Calculated properties

cubic BN (F-43m) containing 1.3×10²¹ cm⁻³ substitutional C on N sites (1.56% site fraction), ordered neutral dopants, r2SCAN lattice parameters of the pristine host, site symmetry 3m, spin-orbit coupling neglected / TASK on r2SCAN geometries (remark: not checked against measurements; another form is close in energy, and other methods may prefer it) / magnetic moment per impurity atom: 1 μB / spin magnetic moment at the C site: 0.25 μB / mag. moment on the atoms bonded to C: 0.09 μB
heavily doped AlP (F-43m) with 3.12% substitution of Al by Ge ([Ge] = 7.6×10²⁰ cm⁻³), periodically repeated neutral dopants, lattice constants fixed at the undoped r2SCAN values, no SOC / HSE06 on r2SCAN geometries (remark: not checked against measurements; its carriers are neither clearly free nor bound) / magnetic moment per impurity atom: 0.99 μB / spin magnetic moment at the Ge site: 0.13 μB / mag. moment on the atoms bonded to Ge: 0.18 μB
HfS2 (P-3m1) with Br on 5.56% of the S sites (1.7×10²¹ cm⁻³), bulk layered crystal, periodic array of neutral dopants, at the undoped r2SCAN+rVV10 lattice, no spin-orbit coupling / HSE06 on r2SCAN+rVV10 geometries (remark: not checked against measurements; unreliable, as the coarse k-mesh may polarize the carriers falsely) / magnetic moment per impurity atom: 0.89 μB / spin magnetic moment at the Br site: 0.00 μB / mag. moment on the atoms bonded to Br: 0.20 μB
InGaZnO4 (R3m) doped with tungsten to 4.9×10²⁰ atoms/cm³ (4% of the gallium sites), Ga and Zn separated into different layers, periodic neutral dopants, undoped r2SCAN lattice parameters, site sym. 3m, w/o SOC / LAK on r2SCAN geometries (remark: not checked against measurements; another form is close in energy, and other methods may prefer it) / magnetic moment per impurity atom: 2.02 μB / spin magnetic moment at the W site: 1.55 μB / mag. moment on the atoms bonded to W: 0.16 μB
2H-WS2 (P63/mmc) with Cl on 1% of the S sites (3.7×10²⁰ cm⁻³), bulk layered crystal, periodic array of neutral dopants, at the undoped r2SCAN+rVV10 lattice, site symmetry m, no spin-orbit coupling / LAK on r2SCAN+rVV10 geometries (remark: not checked against measurements; another form is close in energy, and other methods may prefer it) / magnetic moment per impurity atom: 1 μB / spin magnetic moment at the Cl site: 0.08 μB / mag. moment on the atoms bonded to Cl: 0.79 μB
ZnO (P63mc) with Mn on 6.25% of the Zn sites (2.6×10²¹ cm⁻³), periodic array of neutral dopants, at the undoped r2SCAN lattice, no spin-orbit coupling / LAK on r2SCAN geometries (remark: not checked against measurements) / magnetic moment per impurity atom: 5 μB / spin magnetic moment at the Mn site: 4.42 μB / mag. moment on the atoms bonded to Mn: 0.25 μB
P-4m2 InAlP2 doped with 6.8×10^20 cm^-3 Si on P sites (3.12% substitution), ordered alloy, periodically repeated neutral dopants, lattice constants fixed at the undoped r2SCAN values, no SOC / TASK on r2SCAN geometries (remark: not checked against measurements; its carriers are neither clearly free nor bound) / magnetic moment per impurity atom: 0.99 μB / spin magnetic moment at the Si site: 0.15 μB / mag. moment on the atoms bonded to Si: 0.10 μB
rutile GeO2 (P42/mnm) with Ta/(Ta+Ge) = 2.08% (7.5×10²⁰ cm⁻³), periodically repeated neutral dopants, lattice constants fixed at the undoped r2SCAN values, no SOC / r²SCAN (remark: not checked against measurements; dopant states pin the Fermi level, so the carrier count is an estimate) / magnetic moment per impurity atom: 0.85 μB / spin magnetic moment at the Ta site: 0.59 μB / mag. moment on the atoms bonded to Ta: -0.05 μB